First-principles data

Q: What does r2SCAN give for PtCo7 (space group Fmm2, No. 42)?
A: The bulk modulus is 223 GPa.

Q: What does r²SCAN+U give for MoIn3O6 (space group Ibca, No. 73)?
A: The calculated least direct gap is 0.75 eV.

Q: What does r2SCAN give for NiVSi2 (space group Cmmm, No. 65)?
A: The energy of formation is -0.47 eV/atom.

Task: estimate the r2SCAN result for ZrO2 (space group P4/n).
Answer: energy of formation -3.69 eV/atom
Experimentally, ZrO2 (monoclinic, P21/c) has a formation enthalpy of -258.5 kcal/mol (298 K).

Q: What does r²SCAN+U give for BeMn2F6 (space group Pnma)?
A: The largest atomic moment is 4.26 μB, the magnetisation is 0.00 T and the lead of parallel spins over the best other order is -7 meV per magnetic atom.

Task: estimate the r2SCAN result for Au3Os5Ta24 (space group Im-3, No. 204).
Answer: shear modulus 120 GPa and Young's modulus 309 GPa

Q: What does r2SCAN give for CoMn3Ge(110) surface (space group P213, No. 198)?
A: The surface energy is 1.70 J/m2.

Q: What does r2SCAN give for Ga8C (space group C2/m, No. 12)?
A: The energy of formation is 0.04 eV/atom.

Task: estimate the r2SCAN result for Ga8GeAs6Te (space group F-43m, No. 216).
Answer: energy of formation -0.38 eV/atom

Q: What does r2SCAN give for Co12Ni (space group R-3)?
A: The volume is 10.8 Å³/atom.

Q: What does r2SCAN give for Ba5Ru2O10 (space group P63/mmc)?
A: The bulk modulus is 89 GPa.

Q: What does r2SCAN give for Ga4Mo (space group Cmmm, No. 65)?
A: The energy of formation is 0.18 eV/atom.

Task: estimate the r2SCAN result for Ni4ScP2 (space group P42/mnm, No. 136).
Answer: net moment 0.00 μB/atom

Task: estimate the r2SCAN result for Cr3S4 (space group Fd-3m, No. 227).
Answer: energy of formation -1.00 eV/atom
When Cr3S4 (brezinaite, C2/m) is measured, the formation enthalpy is -599.2 kJ/mol (298.15 K).

Task: estimate the r²SCAN+DMFT at 600 K with a fixed double counting, paramagnetic result for Ni4Ti3P4 (space group Pm, No. 6).
Answer: paramagnet's gap by DMFT 0.0 eV, mass enhancement by DMFT 1.18, electronic heat capacity coefficient γ by DMFT, per formula unit 6.3 mJ/(mol K²), largest instantaneous local moment along one axis by DMFT 1.59 μB and paramagnet's largest lasting local moment along one axis by DMFT 0.06 μB

Task: estimate the the RPA on formation and cohesion (on r²SCAN's orbitals) result for CoYSi2 (space group Cmcm, No. 63).
Answer: cohesive energy by the RPA 5.09 eV per atom

Q: What does r2SCAN give for Zn2NaRbSe3 (space group Pccn, No. 56) (without spin polarization)?
A: The volume is 26.1 Å³/atom.

Task: estimate the r2SCAN result for AuGeNbO5 (space group Pca21, No. 29).
Answer: energy of formation -1.87 eV/atom

Task: estimate the r2SCAN result for ZnSi2O5 (space group P21, No. 4).
Answer: energy of formation -2.67 eV/atom

Q: What does r²SCAN+rVV10 give for corundum (alumina)?
A: The shear modulus is 167 GPa and the Young's modulus is 412 GPa.
Experiment gives Al2O3 (R-3c) a shear modulus of 159 GPa (ceramic, 99.9% alumina, ivory grade) and a Young's modulus of 370 GPa (ceramic, sintered).

Task: estimate the HSE06 result for CdSiN2 (space group Pna21, No. 33).
Answer: calculated least direct gap 3.38 eV, density 5.93 g/cm³ and energy above competing phases 82 meV/atom

Task: estimate the r2SCAN result for Hf3Ti2N6 (space group C2/m).
Answer: shear modulus 160 GPa and Young's modulus 389 GPa

Task: estimate the HSE06 result for Ba2CuHgO4 (space group P4/mmm).
Answer: calculated band gap 1.58 eV

Q: What does HSE06 give for NbLi4O5 (space group P-1, No. 2)?
A: The calculated least direct gap is 2.29 eV and the energy above competing phases is 122 meV/atom.